First-principles data

r²SCAN gives monoclinic Sn5SiC2 [Pm] a density of states within about 0.4 eV of the Fermi level of 0.265 states/eV per atom.
LDA predicts that hexagonal Nb2Ni3Al [P6_3/mmc] has a density of states within about 0.4 eV of the Fermi level of 1.288 states/eV per atom.
HSE06 gives a neutral V(Br) center in hexagonal La5Sn3Br [P6_3/mcm] (36-atom simulation cell) a density of states within about 0.4 eV of the Fermi level of 0.686 states/eV per atom.
OFR2 predicts that Mg2ZrPt9 [P4/mmm] has a density of states within about 0.4 eV of the Fermi level of 0.701 states/eV per atom.
optB88-vdW gives a neutral Se vacancy (next to 2 Hf and 1 Zr) in HfZr2TaSe8 [P2/m] (24-atom cell) a density of states within about 0.4 eV of the Fermi level of 0.504 states/eV per atom.
PBEsol gives tetragonal CrCuAl [P4/nmm] a density of states within about 0.4 eV of the Fermi level of 0.472 states/eV per atom.
r²SCAN predicts that orthorhombic Ga6N2As3Sb [Pmm2] has a density of states within about 0.4 eV of the Fermi level of 0.067 states/eV per atom.
HSE12s+SOC gives orthorhombic MgNiIn [Pnma] a density of states within about 0.4 eV of the Fermi level of 0.377 states/eV per atom.